Simulation summary

Compound, Space group, System, Functional, Remark, Result
tetragonal MnY2ZnMg2, I4mm, -, DFT-PBEsol, -, average DOS within approximately ±0.4 eV of the Fermi level 0.891 states/eV per atom; DOS spin polarization near E_F -19.96 %; highest Gamma-point phonon wavenumber of the calculated cell 291.3 cm⁻¹; maximum local spin moment 3.718 μ_B
tetragonal SnAlAgS4, I-4, -, HISS, -, volume 24.2 A^3/atom
Y2Au3Zn, R-3m, -, r2SCAN+SOC, -, volume 20.1 A^3/atom
orthorhombic Cs3Br2Cl, Cmcm, -, DFT (r2SCAN), -, "relative permittivity ε_r (electronic contribution, averaged over directions) 2.421; long-wavelength refractive index n_∞ averaged over polarisation directions 1.556"
monoclinic TlWOBr4, C2/m, -, r2SCAN+rVV10, -, shortest bond length from Tl to its first coordination sphere 3.296 angstrom; maximum first-shell bond length around thallium 3.372 angstrom
monoclinic Ag2La2Sr2Se3S3, Cm, -, PBEsol+D3(BJ), -, calculated E_g 1.19 eV
trigonal RuK2O2F, P-3m1, -, hybrid DFT (HSE06), -, volume 14.1 A^3/atom
HfZr4S3Se7, P3m1, +2% uniaxial strain along [11-20], r2SCAN+D3(BJ), without LO-TO splitting, highest optical phonon frequency at Γ 319 cm⁻¹
trigonal CrAu2O2, P-3m1, "+1% biaxial strain in the (0001) plane, other dimensions held", WC, -, DOS spin polarization near E_F 86.68 %; maximum local spin moment 2.379 μ_B
rhombohedral Al3In2N5, R-3m, -, AM05, -, "calculated direct gap E_g,dir 2.415 eV"
monoclinic BiSb3STe5, Pm, +2.4% uniaxial strain along [001], r2SCAN+D3(BJ), -, ΔE vs. the undeformed cell 1.394 meV per atom; σ_uniaxial (tensile > 0) 0.563 GPa
trigonal In4PSb3, P3m1, -, hybrid DFT (HSE06), -, bulk elastic modulus 48 GPa
rhombohedral Sn3Ge3Pb2, R3m, -, PET-MAD-S 1.6 (machine-learned potential), -, volume 32.3 A^3/atom
rhombohedral Ti2WNbC4, R3m, -, DFT-PBEsol, -, average DOS within approximately ±0.2 eV of the Fermi level 0.351 states/eV per atom; VRH shear modulus G 206.1 GPa; VRH Young's modulus 505.7 GPa; c11 576.6 GPa; c12 155.7 GPa; c13 195.2 GPa
Hf2ZrS2Se4, C2/m, -3% biaxial strain in the (001) plane, rev-vdW-DF2, -, volume 23.3 A^3/atom
tetragonal CoNb2, I4/mcm, -, hybrid DFT (HSE06), -, volume 15.2 A^3/atom